Q: What does rev-vdW-DF2 give for the reaction HCOOH* → COOH* + H* on Rh(111) precovered with 6.0 CO per nm² (1.01 nm² cell) (remark: not checked against measurements)?
A: The ΔE of reaction with adsorbates at infinite separation is -0.37 eV.

Task: estimate the optB88-vdW//r2SCAN+rVV10 result for the reaction RuCp2 → C10H9Ru* + H* (by C-H scission; RuCp2 = bis(cyclopentadienyl)ruthenium) on bare Ru(0001) (1.01 nm² cell) (remark: not checked against measurements).
Answer: energy change of reaction from isolated reactants to adsorbed products -2.11 eV

Q: What does RPBE//rev-vdW-DF2 give for the reaction CH3C(O)2CHC(CH3)O* → acac* + O* on Ir(111) (acac: acetylacetonate) (remark: not checked against measurements)?
A: The ΔE of reaction with adsorbates at infinite separation is -0.05 eV.

Q: What does r2SCAN+rVV10 give for the reaction [C5H14NSi]* + Mo(MeCp)(CO)2(NO) → MeCp* + [C5H14NSi]Mo(CO)2(NO)* (Mo(MeCp)(CO)2(NO) = dicarbonyl(methylcyclopentadienyl)(nitrosyl)molybdenum) at a full inhibitor layer of (dimethylamino)trimethylsilane (bound by SiMe3(NMe2) → SiC5H14N* + ½ H2; 2.0 per nm²) on bare Mo(110) (1.54 nm² cell) (remark: not checked against measurements)?
A: The energy change of reaction from isolated reactants to adsorbed products is 0.97 eV.

Q: What does RPBE//r2SCAN+rVV10 give for the reaction MoO2Br2 → MoO2* + Br* + Br* (in which further bonds part too) on bare C54-TiSi2(001) (1.57 nm² cell) (remark: not checked against measurements; other bonds change too; the slab has a lower form)?
A: The energy change of reaction from isolated reactants to adsorbed products is -4.41 eV.

Q: What does rev-vdW-DF2//r2SCAN+rVV10 give for the reaction O-H* + Hf(OiPr)4 → O-Hf(OiPr)3* + iPrOH (Hf(OiPr)4 = tetraisopropoxohafnium) at a full inhibitor layer of acetic acid (bound by AcOH + OH* → C2H3O2* + H2O; 3.4 per nm²), less one molecule per cell, on amorphous SiO2 with 4.1 OH per 100 Å² of surface (1.45 nm² of surface per supercell) (remark: not checked against measurements; one patch of a glass that a learned potential made; the slab has a lower form)?
A: The energy change of reaction from isolated reactants to adsorbed products is -1.56 eV.

Task: estimate the rev-vdW-DF2//r2SCAN+rVV10 result for the reaction [C2F3O2]* + Ru(tmm)(CO)3 → [C2F3O2]Ru(tmm)(CO)2* + CO (Ru(tmm)(CO)3 = tricarbonyl(trimethylenemethane)ruthenium) at a full inhibitor layer of CF3COOH (bound by CF3COOH + NH2* → C2O2F3* + NH3; 3.4 per nm²) on amorphous Si3N4 with 4.3×10¹⁴ cm⁻² NH2 and 4.3×10¹⁴ cm⁻² NH (1.16 nm² of surface per supercell) (remark: not checked against measurements; its edge-sharing tetrahedra may be unusually reactive; one patch of a glass that a learned potential made; the slab has a lower form).
Answer: energy change of reaction from isolated reactants to adsorbed products 1.25 eV and ΔE, separated reactants → separated products 1.39 eV

Task: estimate the rev-vdW-DF2 result for the reaction Ni(tmeda)Cl2* → Ni(tmeda)Cl* + Cl* on Ni-terminated δ-Ni2Si(100) (axes b < a < c) (tmeda: tetramethylethylenediamine) (remark: this method puts whole depositions too far uphill).
Answer: ΔE of reaction with adsorbates at infinite separation -1.38 eV

Task: estimate the r2SCAN+rVV10//rev-vdW-DF2 result for the surface reaction CH2NCH_ads → CH2_ads + HCN_ads at the Hf/N-terminated (100) surface of HfN (remark: not checked against measurements; the program warned about an electronic state).
Answer: ΔE of reaction with adsorbates at infinite separation -0.41 eV